[r2SCAN linear response, mean field] AgF6Pd2Rb in R32, No. 155, transition: Néel: mean-field Néel temperature T_N from linear-response theory = 883 K
[r2SCAN] AgF6Tl in R-3, No. 148: net magnetization = 0.00 μB per atom
[r2SCAN+rVV10] Br3F3Ti2 in Amm2, No. 38 (remark: the magnetic order is undecided): maximum local magnetic moment = 0.69 Bohr magnetons, saturation magnetisation μ_0M_s = 0.13 T, E(lowest non-FM order) − E(FM) = 0.0 meV per magnetic atom
[r2SCAN+D4] GaIO in Pca21, No. 29: E_exf = 14.1 meV Å⁻²
[r2SCAN+rVV10] AuCs3O in P63/mmc, No. 194: ΔHf = -0.87 eV atom⁻¹
[r2SCAN] Eu2LiN in R-3m, No. 166: maximum local magnetic moment = 6.63 Bohr magnetons, saturation magnetisation μ_0M_s = 1.68 T, Fermi-level spin polarization magnitude = 76 %, E(lowest non-FM order) − E(FM) = 16 meV per magnetic atom
[r2SCAN] RbInS2 in I4/mcm: r2SCAN-calculated ε_inf = 4.47
[r2SCAN] AsB4Li7O12 in P2, No. 3: ρ_calc = 3.01 g/cm³, ΔE vs. competing phases = 120 meV atom⁻¹, cohesive energy = 5.32 eV atom⁻¹
[HSEsol] AuKTe in P63/mmc, No. 194: net magnetization = 0.00 μB per atom
[r2SCAN+U] K5Mo11O31 in P1 (remark: the magnetic order is undecided): net magnetization = 0.05 μB per atom
[r2SCAN] LaCu2Ga2 in I4/mmm: net magnetization = 0.00 μB per atom
[r2SCAN] F4RbRh in I4/mcm, No. 140: ΔHf = -2.26 eV atom⁻¹